Computed values

When dichlorobis(cyclopentadienyl)hafnium adsorbed on a full inhibitor layer of acetic acid (bound by AcOH + NH2* → C2H3O2* + NH3; 4.3 per nm²) on a-Si3N4 with 4.3 NH2/nm² and 4.3 NH/nm² (slab cell with a surface area of 1.16 nm²) is calculated with transition-state theory on r²SCAN+rVV10 (remark: not checked against measurements; one patch of a glass that a learned potential made; the slab has a lower form; with estimated vibrations), the Arrhenius activation energy of molecular desorption (250 °C) is 0.81 eV, the log10 of the prefactor of molecular desorption in s⁻¹ (250 °C) is 17.6, the log10 of the rate constant of molecular desorption in s⁻¹ (150 °C) is 8.0, the log10 of the rate constant of molecular desorption in s⁻¹ (250 °C) is 9.9 and the log10 of the rate constant of molecular desorption in s⁻¹ (350 °C) is 11.1.
We ran transition-state theory on r²SCAN+rVV10 on pentakis(dimethylamido)tantalum adsorbed on methylated amorphous SiO2 with 2.8 × 10¹⁴ Si-CH3/cm² and 1.4 × 10¹⁴ OH/cm² (SiOCH model) (slab cell with a surface area of 1.45 nm²) (remark: not checked against measurements; one patch of a glass that a learned potential made; the slab may have a lower form) and found that its Arrhenius activation energy of molecular desorption (250 °C) is 0.85 eV, its log10 of the prefactor of molecular desorption in s⁻¹ (250 °C) is 19.6, its log10 of the rate constant of molecular desorption in s⁻¹ (150 °C) is 9.5, its log10 of the rate constant of molecular desorption in s⁻¹ (250 °C) is 11.4 and its log10 of the rate constant of molecular desorption in s⁻¹ (350 °C) is 12.8.
We ran transition-state theory on r²SCAN+rVV10 on HfI4 adsorbed on a full inhibitor layer of acetylacetone (enol) (bound by Hacac + OH* → C5H7O2* + H2O; 3.3 per nm²), less one molecule per cell, on amorphous HfO2 with 6.7 OH per 100 Å² of surface (slab cell with a surface area of 1.19 nm²) (remark: not checked against measurements; one patch of a glass that a learned potential made; with estimated vibrations) and found that its Arrhenius activation energy of molecular desorption (250 °C) is 1.40 eV, its log10 of the prefactor of molecular desorption in s⁻¹ (250 °C) is 18.5, its log10 of the rate constant of molecular desorption in s⁻¹ (150 °C) is 1.9, its log10 of the rate constant of molecular desorption in s⁻¹ (250 °C) is 5.1 and its log10 of the rate constant of molecular desorption in s⁻¹ (350 °C) is 7.2.
We ran transition-state theory on rev-vdW-DF2//r²SCAN+rVV10 on tetrakis(dimethylamido)hafnium adsorbed on a full inhibitor layer of p-toluidine (bound by toluidine → C7H8N* + ½ H2; 2.0 per nm²) on pristine W(110) (slab cell with a surface area of 1.48 nm²) (remark: not checked against measurements; with estimated vibrations) and found that its Arrhenius activation energy of molecular desorption (250 °C) is 0.71 eV, its log10 of the rate constant of molecular desorption in s⁻¹ (150 °C) is 10.6 and its log10 of the rate constant of molecular desorption in s⁻¹ (250 °C) is 12.2.
When MoOCl4 adsorbed on a full inhibitor layer of acetylacetone (enol) (bound by Hacac → C5H7O2* + ½ H2; 3.4 per nm²), less one molecule per cell, on clean TiN (100) facet (slab cell with a surface area of 1.78 nm²) is calculated with transition-state theory on r²SCAN+rVV10 (remark: not checked against measurements; its electronic state is in doubt; with estimated vibrations), the Arrhenius activation energy of molecular desorption (400 °C) is 3.15 eV, the log10 of the prefactor of molecular desorption in s⁻¹ (400 °C) is 18.9, the log10 of the rate constant of molecular desorption in s⁻¹ (250 °C) is -11.4, the log10 of the rate constant of molecular desorption in s⁻¹ (400 °C) is -4.7 and the log10 of the rate constant of molecular desorption in s⁻¹ (550 °C) is -0.4.
We ran transition-state theory on r²SCAN+rVV10 on tricarbonyl(cycloheptatriene)molybdenum adsorbed on a full inhibitor layer of bis(dimethylamino)dimethylsilane (bound by SiMe2(NMe2)2 + H* → SiC4H12N* + C2H7N; 1.8 per nm²), less one molecule per cell, on amorphous Al2O3 with 7.2 OH per 100 Å² of surface (slab cell with a surface area of 1.11 nm²) (remark: not checked against measurements; one patch of a glass that a learned potential made; the slab has a lower form; with estimated vibrations) and found that its Arrhenius activation energy of molecular desorption (250 °C) is 1.10 eV, its log10 of the prefactor of molecular desorption in s⁻¹ (250 °C) is 19.2, its log10 of the rate constant of molecular desorption in s⁻¹ (150 °C) is 6.2, its log10 of the rate constant of molecular desorption in s⁻¹ (250 °C) is 8.7 and its log10 of the rate constant of molecular desorption in s⁻¹ (350 °C) is 10.4.
When HfCl4 adsorbed on a full inhibitor layer of butanethiol (bound by BuSH → C4H9S* + ½ H2; 6.1 per nm²), less one molecule per cell, on pristine Cu(111) (slab cell with a surface area of 1.48 nm²) is calculated with transition-state theory on r²SCAN+rVV10 (remark: not checked against measurements; with estimated vibrations), the Arrhenius activation energy of molecular desorption (250 °C) is 0.40 eV, the log10 of the prefactor of molecular desorption in s⁻¹ (250 °C) is 16.5, the log10 of the rate constant of molecular desorption in s⁻¹ (150 °C) is 11.6 and the log10 of the rate constant of molecular desorption in s⁻¹ (250 °C) is 12.6.
We ran transition-state theory on optB88-vdW//r²SCAN+rVV10 on RuO4 adsorbed on amorphous TiO2 with 4.1 OH per nm² (1.46 nm² cell) (remark: not checked against measurements; one patch of a glass that a learned potential made) and found that its Arrhenius activation energy of molecular desorption (250 °C) is 0.49 eV, its log10 of the rate constant of molecular desorption in s⁻¹ (150 °C) is 10.3, its log10 of the rate constant of molecular desorption in s⁻¹ (250 °C) is 11.5, its log10 of the rate constant of molecular desorption in s⁻¹ (350 °C) is 12.2 and its log10 of the rate constant of molecular desorption in s⁻¹ (450 °C) is 12.7.
We ran transition-state theory on rev-vdW-DF2//r²SCAN+rVV10 on Mo(CO)6 adsorbed on a full inhibitor layer of trimethoxy(propyl)silane (bound by Si(nPr)(OMe)3 → SiC5H13O2* + CH2O* + ½ H2; 2.0 per nm²) on pristine Mo(110) (slab cell with a surface area of 1.54 nm²) (remark: not checked against measurements; with estimated vibrations) and found that its Arrhenius activation energy of molecular desorption (250 °C) is 0.36 eV, its log10 of the rate constant of molecular desorption in s⁻¹ (150 °C) is 12.1 and its log10 of the rate constant of molecular desorption in s⁻¹ (250 °C) is 12.9.
We ran transition-state theory on optB88-vdW//r²SCAN+rVV10 on bis(ethylcyclopentadienyl)ruthenium adsorbed on a full inhibitor layer of N,N-dimethylaniline (bound by PhNMe2 → C8H10N* + ½ H2; 1.9 per nm²), less one molecule per cell, on pristine Ru(0001) (slab cell with a surface area of 1.57 nm²) (remark: not checked against measurements; with estimated vibrations) and found that its Arrhenius activation energy of molecular desorption (250 °C) is 1.01 eV, its log10 of the rate constant of molecular desorption in s⁻¹ (150 °C) is 6.2, its log10 of the rate constant of molecular desorption in s⁻¹ (250 °C) is 8.5 and its log10 of the rate constant of molecular desorption in s⁻¹ (350 °C) is 10.1.